Computed values

We ran PBE0-D3(BJ) on the gas-phase reaction Ta(SiH3)F4 → Ta(SiH3)F3 + F and found that its d_reactant(Ta-F), leaving ligand is 1.871 Å, its total bond order to the leaving ligand (Wiberg-Mayer analysis) is 0.82, its inverse compliance constant of the breaking bond is 446 N/m, its Bader charge of the leaving ligand in the reactant is -0.68 e and its electronic dissociation energy to unrelaxed fragments is 627 kJ mol⁻¹.
We ran PBE0-D3(BJ) on the gas-phase reaction TaF3Cl2 → TaF2Cl2 + F and found that its d_reactant(Ta-F), leaving ligand is 1.872 Å, its total bond order to the leaving ligand (Wiberg-Mayer analysis) is 0.81, its inverse compliance constant of the breaking bond is 445 N/m, its Bader charge of the leaving ligand in the reactant is -0.67 e and its electronic dissociation energy to unrelaxed fragments is 625 kJ mol⁻¹.